Calculated properties

- Co (space group Fm-3m): revTPSS magnetic moment 1.68 μB per atom; vs lab value: saturation moment per atom 1.7 μB (fcc, bulk phase value)
- TiAl2 (space group Cmmm), (100) surface, 3.9 Å film: PET-OMAD-S (machine-learned potential) E$_{surf}$ 1.86 J m-2
- beta-GaSe (space group P63/mmc), sheet, 1 layer: r2SCAN+D3(BJ) electron affinity 3.49 eV; vs lab value: GaSe (phase not stated): electron affinity 3.35 eV
- CoAg (space group P-6m2), (11-20) surface, 8.1 Å film: MACE-MPA-0 (machine-learned potential) E$_{surf}$ 0.74 J m-2
- BaIr$_2$P$_2$ (space group I4/mmm, no. 139), (101)-oriented surface, thickness t = 11.3 Å: GGA-PBEsol avg. NN distance r$_{NN}$ 2.490 Å, vertical distance between the film's topmost and bottommost nuclei 10.47 Å, min. internuclear distance 2.227 Å
- K$_2$PtC$_2$ (space group P-3m1, no. 164), (11-20)-oriented surface, thickness t = 10.2 Å: GGA-PBEsol theoretical E$_g$ 0.63 eV
- TaB (tantalum monoboride) (space group Fm-3m, no. 225), neutral V$_{Ta}$, 32-atom cell, Ta-rich growth conditions: GGA-PBEsol E$_f$ 7.19 eV
- Au$_3$Li (space group Pm-3m, no. 221), (111)-oriented surface, thickness t = 4.6 Å: GGA-PBE workfunction 4.50 eV